Computed values

* wurtzite GaN [P63mc], Na on Ga's site, charge -2, atom: Ga with 4 N at 1.87 to 1.97 Å, 3.2 Å from the defect: r²SCAN net Bader charge on Ga in the ground state 1.61 e, shift in the QTAIM atomic charge of Ga from its value in the defect-free crystal 0.00 e
* amorphous InGaZnO4 bearing 6.9 OH groups per square nanometer, surface Ga atom (bonded to 3 O, and to C of the adsorbate; 1.1 Å below the adsorbate-free surface's top heavy atom) beside intact adsorbed CF2, coverage 0.86 per nm²: r²SCAN on r²SCAN+rVV10 geometries (remark: one small patch, and a learned potential made the glass; the surface is metastable, as it has a lower form; a bond of the surface opens) net Bader charge of the gallium atom in the ground state 1.71 e, Ga Bader charge (core-hole state, incl. hole charge) 2.05 e
* β-Ga2O3, oxygen interstitial (O_{i}), charge -2, atom: Ga with 5 O at 1.84 to 2.05 Å, 2.1 Å from the defect: r²SCAN net Bader charge on Ga in the ground state 1.95 e, shift in the QTAIM atomic charge of Ga from its value in the defect-free crystal 0.04 e